Calculated properties

| Formula | Symmetry | System | Theory | Largest ratio of power factor to scattering time at 300 K [×10¹⁰ W/(m K² s)] | Largest ratio of power factor to scattering time at 600 K [×10¹⁰ W/(m K² s)] | Largest ratio of power factor to scattering time at 900 K [×10¹⁰ W/(m K² s)] |
|---|---|---|---|---|---|---|
| Li<sub>4</sub>NCl | R-3m | holes in the valence band | HSE06 + spin-orbit coupling | 17 | 34 | 48 |
| barium sulfide (BaS) | Pm-3m | electron transport | r²SCAN + spin-orbit coupling | 7.4 | 20 | 38 |